[r²SCAN] aluminum-doped monoclinic HfO₂ (P21/c) with a dopant cation fraction of 6.25%, compensating oxygen vacancies at a site fraction of 1.56% and the dopants filling neighboring cation planes one by one along the polar phase's c direction, fully relaxed Hf₃₀Al₂O₆₃ supercell (remark: not checked against measurements): minimum pseudocubic lattice parameter = 5.104 Å, median of the three pseudocubic lattice parameters = 5.150 Å, longest pseudocubic lattice parameter = 5.298 Å
[r²SCAN+rVV10//rev-vdW-DF2] surface decomposition of SiH₂I* to SiH₂* + I* on the Si termination of tetragonal-phase WSi₂(112) (remark: the same calculation in rev-vdW-DF2 missed its lab check; no saddle, as the path falls straight to the products): E_max(proposed path) − E(adsorbed reactant) = 0.18 eV
[B2GP-PLYP-D3(BJ)//ωB97X-D3(BJ)] MnOF → MnO + F (gas phase) (remark: not checked against measurements): bond cleavage energy at 0 K = 5.07 eV
[r²SCAN+rVV10] otherwise clean Si(001)-2×1, reaction CH3* + H* → CH4(g) (recombinative desorption) at facing atoms of two dimer rows (Si-CH3 and Si-H), 2.36 nm² cell (remark: not checked against measurements; a bare dimer is flat rather than buckled in some state; a state with two lone dangling bonds may have a lower, spin-polarized form): ΔE_rxn (separated products) = 1.70 eV, energy of reaction to the adsorbed products (desorption not included) = 1.65 eV, desorption energy of the volatile product = 0.05 eV